DFT results

* KSc2Hf2N5 in R-3m, No. 166: DFT (r2SCAN) B_0 164 GPa
* orthorhombic Mn2B: DFT (r2SCAN) B_0 221 GPa
* KNa(HNO3)4(NO3)2 in P1, No. 1: r2SCAN+rVV10 B_0 15 GPa
* AsO2 in Pna21: r2SCAN+rVV10 B_0 144 GPa
* Ag2Ga2Te3S in C2, No. 5: r2SCAN+rVV10 B_0 49 GPa
* Sr6YAl(BO3)6 in R-3, No. 148: DFT (r2SCAN) B_0 93 GPa
* Mg2SnSe3 in C2/c: DFT (r2SCAN) B_0 60 GPa
* Tl8Al4Si2Te3Se11 in P1, No. 1: r2SCAN+rVV10 B_0 18 GPa
* Li2TeO4 in R-3c, No. 167: DFT (r2SCAN) B_0 89 GPa
* BaZnO2 in P3121, No. 152: r2SCAN+U B_0 93 GPa
* Cs4PbSnGe2 in I-4, No. 82: r2SCAN+rVV10 B_0 15 GPa
* Pt5AlSi in P4/mmm, No. 123: DFT (r2SCAN) B_0 237 GPa